crystal; symmetry; case; theory; calculated VBM–CBM gap [eV]
Pd7Al; P-1; -; PBEsol; 0.00
Pd3Ni13; P-6m2; at 5 GPa; HSE06; 0.00
MnCo4Pd; P3m1; -; LDA; 0.00
AgCu2Bi4; R-3m; at 6 GPa; HSE06; 0.00
SnPb5SeTe5; Cm; -; MS-B86bl; 0.62
Sc2FeGa4Ge2; I4/mmm; -; HISS; 0.00
TaNbRu2Co2; Imm2; -; PBEsol; 0.00
Ag9Cu; C2/m; -; r2SCAN; 0.00